Calculated properties

Ge(100)-(2×1), with one H on each dimer atom, after replacing 6.3 H per nm² by F, reaction H(surface) + HF(g) → F(surface) + H2(g), 1.28 nm² cell | rev-vdW-DF2//r2SCAN+rVV10 (remark: r2SCAN+rVV10 missed its lab check on metals) | mean reaction energy between zero coverage and this coverage -0.28 eV | avg. reaction energy, initial coverage 4.7 nm⁻², final coverage as stated -0.17 eV
S/4H-SiC(11-20) at 14.9 S per nm², starting from the bare surface, reaction 1/2 S2(g) → S(surface), A = 1.07 nm² per surface cell | HSE06//r2SCAN+rVV10 (remark: r2SCAN+rVV10 missed its lab check on metals; a rebuilt layer, which a real surface needn't reach) | mean reaction energy between zero coverage and this coverage -1.27 eV | avg. reaction energy, initial coverage 7.5 nm⁻², final coverage as stated -0.49 eV